| Crystal | Symmetry | Case | Theory | Remark | Base-10 logarithm of the conduction-band electron concentration (cm⁻³) at T = 300 K | Base-10 logarithm of the donor concentration in solid solution (atoms/cm³) | EC − EF at 300 K [eV] |
|---|---|---|---|---|---|---|---|
| Aurivillius-phase Bi2W2O9 | Pbcn, No. 60 | put: donor, on: anion, density: saturated, kelvin: 300, level: hse06-edges, depth: 0.3 | py-sc-fermi, on r²SCAN's energies with HSE06's band edges | with a chosen level of 0.3 eV | 16.5 | 18.3 | 0.23 |
| CaSnGeO5 | C2/c, No. 15 | put: donor, on: anion, density: saturated, kelvin: 300, level: hse06-edges | py-sc-fermi, on r²SCAN's energies with HSE06's band edges | - | 6.8 | 15.0 | 0.71 |